Computed values

CsK4CuO2Se [P4/mmm, tetragonal], +1.5% axial strain along [001] at fixed cross-section; PBEsol (remark: doubtful); static k value 9.5
B2 PdAl [Pm-3m]; EAM (force field) (remark: without LO-TO splitting); top zone-centre optical mode 215 cm^-1